Formula & Space group & System & Method & Remark & Result & lab value \\
\hline
monoclinic NiCoIr$_{2}$ & C2/m, monoclinic & +1.5% uniaxial deformation along [100] & HSE06 & - & magnetic moment per atom 1.08 μ_B/atom & - \\
hexagonal AgK$_{3}$Te & P6$_{3}$/m, hexagonal & - & PBEsol & - & bulk modulus 16 GPa & - \\
trigonal SnHf$_{2}$S$_{2}$Se$_{4}$ & P3m1, trigonal & - & PET-OMAD-S+D3(BJ) (machine-learned potential) & - & shear modulus (VRH average) 28.42 GPa; E$_{Hill}$ 69.87 GPa; c$_{11}$ 120.5 GPa; c$_{12}$ 29.26 GPa; c$_{13}$ 18.47 GPa; c$_{33}$ 50.63 GPa & - \\
tetragonal Pd$_{6}$MgCa & P4/mmm, tetragonal & - & HSE06 & - & density of states N(E) averaged over approximately E$_{F}$ ± 0.2 eV 0.568 states/eV per atom & - \\
monoclinic ScLaRb$_{2}$S$_{4}$ & P2/m, monoclinic & - & r2SCAN+D3(BJ)-ATM & - & direction-averaged hole mass m$_{h}$ (harmonic mean) 0.679 m₀ & - \\
Ca2ZnNi2 & Immm & - & HSE06 & - & volume per atom 19.4 A^3/atom & - \\
rhombohedral BTe & R-3m, rhombohedral & - & r2SCAN+D3(BJ) & - & softest optical mode frequency at q = 0 (negative if unstable) 96.23 1/cm; average κ$_{L}$ at 300 K 49.42 W/(m K); in-plane (⊥ c) lattice thermal conductivity at 300 K 72.51 W/(m K); c-axis lattice thermal conductivity at 300 K 3.239 W/(m K); lattice thermal conductivity (κ$_{xx}$ + κ$_{yy}$ + κ$_{zz}$)/3 at 300 K with one isotope per element 79.48 W/(m K) & - \\
trigonal Ti$_{3}$C$_{2}$ & P-3m1, trigonal & - & HSE06 & - & formation enthalpy -0.89 eV per atom & - \\
rhombohedral Cd$_{3}$Hg$_{2}$S$_{5}$ & R3m, rhombohedral & - & r2SCAN & without LO-TO splitting & maximum zone-center phonon frequency (no LO-TO splitting) 290 1/cm & - \\
Cd2Mg2STeSe2 & Amm2 & - & r2SCAN & - & formation enthalpy -1.04 eV per atom & - \\
rhombohedral Sn$_{2}$SeS$_{3}$ & R-3m, rhombohedral & - & SCAN+rVV10 & - & energy relative to the composition-weighted average of SnSe$_{2}$ and SnS$_{2}$ in their R-3m forms 4.650 meV/atom & - \\
Mg3AsClI2 & Pm & - & r2SCAN & - & average bond length from Mg to its 4 closest atoms 2.658 angstrom & - \\
CaWO3 & R-3c & - & PBEsol & without LO-TO splitting & maximum zone-center phonon frequency (no LO-TO splitting) 701 1/cm & - \\
CsCl-type ZnY & - & pressurized to 2 GPa & PBEsol & without LO-TO splitting & maximum zone-center phonon frequency (no LO-TO splitting) 154 1/cm & - \\
tetragonal InAu$_{2}$Y$_{3}$ & P4/mmm, tetragonal & - & WC & - & volume per atom 23.2 A^3/atom & - \\
tetragonal HgAg$_{2}$GeTe$_{4}$ & I-4, tetragonal & +1.5% equibiaxial strain in (001) & HSE06 & - & volume per atom 32.7 A^3/atom & - \\
1T-SnSe$_{2}$ & - & +3% biaxial (0001) strain at constant perpendicular cell length & evGW0@r2SCAN & - & calculated band-gap energy 1.33 eV & SnSe2 (P-3m1): band gap 1.0 eV (n-type) \\
trigonal Al$_{3}$Ga$_{3}$P$_{2}$Sb$_{4}$ & P3m1, trigonal & - & HSE06 & - & volume per atom 26.1 A^3/atom & - \\
rhombohedral TiSeHI & R3m, rhombohedral & - & r2SCAN & - & direction-averaged hole mass m$_{h}$ (harmonic mean) 1.071 m₀ & - \\
monoclinic Cd$_{2}$Na$_{4}$S$_{2}$TeSe & Cm, monoclinic & - & PBEsol & - & bulk modulus 29 GPa & - \\
hexagonal Te$_{2}$Se & P6$_{3}$mc, hexagonal & ε = +3% along [1-100], all other strain components zero & HSE06+D3 & - & mean nearest-neighbour distance 2.864 angstrom; shortest bond length from Te to its first coordination sphere 2.810 angstrom; maximum distance from Te to its first-shell neighbors 2.999 angstrom & - \\
Mg4Sc4ZnAg & Cmmm & - & HSE06 & - & volume per atom 21.9 A^3/atom & - \\
cubic RhY$_{2}$ & Fm-3m, cubic & - & PBEsol & - & volume per atom 25.3 A^3/atom & - \\
half-Heusler SnRhNb & - & +0.75% uniaxial deformation along [111] & PBEsol on HSE06 bands + SOC & - & directionally averaged electron mobility at 300 K 697.2 cm2/V·s; electron mobility parallel to the applied stress at 300 K 709.2 cm2/V·s; average μ$_{e}$ perpendicular to the stress direction at T = 300 K 691.2 cm2/V·s & - \\